{"compound": "GaHfSe", "space_group": "#129", "method": "r²SCAN", "average DOS within approximately ±0.2 eV of the Fermi level [states/eV per atom]": 0.413, "orientationally averaged unscreened plasma frequency [eV]": 4.792, "ħω_p,ab [eV]": 5.794, "c-axis Drude plasma frequency [eV]": 1.318, "orientation-averaged ρλ product [10⁻¹⁶ Ω m²]": 16.22, "ρλ figure of merit for basal-plane transport [10⁻¹⁶ Ω m²]": 11.51}
{"compound": "Ru3NiNb8", "space_group": "#12", "method": "r2SCAN+rVV10", "remark": "doubtful: the cell and its end members may not have kept one structure", "mixing energy relative to Nb2Ru and Nb2Ni in the I4/mmm structure [meV/atom]": 58.11}
{"compound": "AlNiCoNb", "space_group": "#216", "system": "+2% axial strain along [111] at fixed cross-section", "method": "r²SCAN", "mean nearest-neighbour (NN) spacing [Å]": 2.585, "shortest Ni–neighbor distance in the first coordination shell [Å]": 2.583, "maximum first-shell Ni–neighbour separation r_max [Å]": 2.648}
{"compound": "delafossite AlAgO2", "space_group": "#166", "system": "biaxial ε∥ = -1.6%, (0001) plane", "method": "PBEsol", "E_strained − E_unstrained [meV/atom]": 7.197, "average of the two in-plane principal stresses (tension taken as positive) [GPa]": -6.386}
{"compound": "Mg3Zn5Ge4", "space_group": "P-43m", "method": "HSE06", "bulk modulus B0 [GPa]": 62}
{"compound": "B4NP2As", "space_group": "#160", "method": "PBEsol", "remark": "without LO-TO splitting", "highest-frequency Γ mode without LO–TO splitting [1/cm]": 976}
{"compound": "MoSrF6", "space_group": "#12", "method": "HSE06", "magnetic moment per atom [μB per atom]": 0.25}
{"compound": "GdSiO", "space_group": "C2/m", "system": "-2% uniaxial strain along [11-20]", "method": "HSE06", "theoretical bandgap energy [eV]": 1.07}
{"compound": "B20 AlPt", "space_group": "#198", "system": "biaxial ε∥ = -0.8%, (111) plane", "method": "r²SCAN", "frequency of the lowest Γ-point optical mode (negative values denote imaginary frequencies) [1/cm]": 100.5}
{"compound": "Ga3AlAsN3", "space_group": "Pm", "method": "HISS", "cell volume per atom [Å³/atom]": 13.4}
{"compound": "Hg3BeTeS3", "space_group": "#160", "method": "PBEsol", "me* [m₀]": 0.07}
{"compound": "Mn2V3TaTi4", "space_group": "#38", "system": "ε_[100] = +1%, uniaxial", "method": "BEEF-vdW", "average DOS within approximately ±0.2 eV of the Fermi level [states/eV per atom]": 1.550, "E_strained − E_unstrained [meV/atom]": 0.577, "uniaxial normal stress (compression negative) [GPa]": 1.538}
{"compound": "D022 Ni3Mo", "method": "MACE-MPA-0 (machine-learned potential)", "Voigt–Reuss–Hill shear modulus [GPa]": 104.5, "Young's modulus E in the Hill approximation [GPa]": 275.8, "second-order elastic constant C11 [GPa]": 340.3, "second-order elastic constant C12 [GPa]": 212.1, "second-order elastic constant C13 [GPa]": 200.5, "second-order elastic constant C33 [GPa]": 382.8}
{"compound": "SrCa4CdSe6", "space_group": "C2/m", "system": "-3.6% biaxial strain in the (010) plane", "method": "PET-OMat-S (machine-learned potential)", "E_strained − E_unstrained [meV/atom]": 21.67, "average of the two in-plane principal stresses (tension taken as positive) [GPa]": -3.716}
{"compound": "GaTiSb", "space_group": "#129", "method": "OFR2", "theoretical bandgap energy [eV]": 0.00}
{"compound": "ZnCu2SiSTe3", "space_group": "#8", "method": "rMS-RPBEl", "directional harmonic mean hole mass ⟨1/mh*⟩⁻¹ [m₀]": 0.237}